Simulation summary

r2SCAN run on MgHf2N3 [P-3m1] finished: 633 nm reflectivity contrast between light polarizations = 26 points, avg. imaginary dielectric constant from band-to-band transitions (800–2500 nm) = 0.1, average 700–1350 nm optical absorption per particle volume for a small spherical nanoparticle in water = 16.4 μm² per μm³, average 400–700 nm optical absorption per particle volume for a small spherical nanoparticle in water = 18.0 μm² per μm³
r2SCAN run on K12TaO6 [R-3] finished: 633 nm reflectivity contrast between light polarizations = 5 points, avg. imaginary dielectric constant from band-to-band transitions (800–2500 nm) = 6.3, average 700–1350 nm optical absorption per particle volume for a small spherical nanoparticle in water = 37.5 μm² per μm³, average 400–700 nm optical absorption per particle volume for a small spherical nanoparticle in water = 13.4 μm² per μm³
PBEsol run on CaZr2N3 [P-3m1], wavelength: 633, thickness: 10 finished: 633 nm reflectivity contrast between light polarizations = 10 points, average 400–700 nm optical absorption per particle volume for a small spherical nanoparticle in water = 13.2 μm² per μm³, average 700–1350 nm optical absorption per particle volume for a small spherical nanoparticle in water = 21.2 μm² per μm³, avg. imaginary dielectric constant from band-to-band transitions (800–2500 nm) = 11.8
r2SCAN run on Mg4ZnTi15N20 [P4/m] finished: 633 nm reflectivity contrast between light polarizations = 0 points, avg. imaginary dielectric constant from band-to-band transitions (800–2500 nm) = 4.5, average 700–1350 nm optical absorption per particle volume for a small spherical nanoparticle in water = 21.0 μm² per μm³, average 400–700 nm optical absorption per particle volume for a small spherical nanoparticle in water = 12.6 μm² per μm³
r²SCAN+rVV10 run on In4S5 [C2/m] finished: 633 nm reflectivity contrast between light polarizations = 13 points, color coordinate difference a* − b* = 25
r2SCAN run on Li5ZnSi2 [I-42d] finished: 633 nm reflectivity contrast between light polarizations = 0 points, avg. imaginary dielectric constant from band-to-band transitions (800–2500 nm) = 7.3, average 700–1350 nm optical absorption per particle volume for a small spherical nanoparticle in water = 21.7 μm² per μm³, average 400–700 nm optical absorption per particle volume for a small spherical nanoparticle in water = 4.9 μm² per μm³
PBEsol run on Li16Cu5Al11 [F-43m], wavelength: 633, thickness: 10 finished: 633 nm reflectivity contrast between light polarizations = 0 points, color coordinate difference a* − b* = 27
r2SCAN run on Ca2LuSe2S [P-3m1] finished: 633 nm reflectivity contrast between light polarizations = 8 points, avg. imaginary dielectric constant from band-to-band transitions (800–2500 nm) = 7.6, average 700–1350 nm optical absorption per particle volume for a small spherical nanoparticle in water = 33.2 μm² per μm³, average 400–700 nm optical absorption per particle volume for a small spherical nanoparticle in water = 4.8 μm² per μm³
r2SCAN run on Nd2CuO4-type La2PdO4 finished: 633 nm reflectivity contrast between light polarizations = 4 points, avg. imaginary dielectric constant from band-to-band transitions (800–2500 nm) = 0.6, average 700–1350 nm optical absorption per particle volume for a small spherical nanoparticle in water = 4.2 μm² per μm³, average 400–700 nm optical absorption per particle volume for a small spherical nanoparticle in water = 3.4 μm² per μm³
r2SCAN run on Li3MgHf8Zr4N16 [P4/mmm] finished: 633 nm reflectivity contrast between light polarizations = 32 points, avg. imaginary dielectric constant from band-to-band transitions (800–2500 nm) = 8.3, average 700–1350 nm optical absorption per particle volume for a small spherical nanoparticle in water = 22.0 μm² per μm³, average 400–700 nm optical absorption per particle volume for a small spherical nanoparticle in water = 17.2 μm² per μm³
r2SCAN run on Ho8Bi3O8Te [C2/m] finished: 633 nm reflectivity contrast between light polarizations = 51 points, color coordinate difference a* − b* = -2.0
r2SCAN run on Cs2K2O [Cmcm], wavelength: 633, thickness: 10 finished: 633 nm reflectivity contrast between light polarizations = 4 points, average 400–700 nm optical absorption per particle volume for a small spherical nanoparticle in water = 26.7 μm² per μm³, average 700–1350 nm optical absorption per particle volume for a small spherical nanoparticle in water = 27.7 μm² per μm³, avg. imaginary dielectric constant from band-to-band transitions (800–2500 nm) = 8.2